DFT results

Compound	Space group	Theory	Result
Tl₆SeS₂	No. 157	HSE	calculated bandgap 1.45 eV
Ba₂CaBiO₆	No. 225	r²SCAN	Fermi-level density of states 0.60 per eV per atom
Ba3Mg	Cmcm	r²SCAN	number of interstitial electrons per formula unit 0.04
AgGeSbO₅	No. 15	r²SCAN	EFG V_zz (Ag) 10.6 ×10²¹ V/m²; Ag quadrupolar asymmetry parameter η_Q 0.21; EFG V_zz (Ge) -2.13 ×10²¹ V/m²; Ge quadrupolar asymmetry parameter η_Q 0.39; magnitude of the Ge quadrupole coupling constant 10.1 MHz; max. NQR freq. (Ge) 1.66 MHz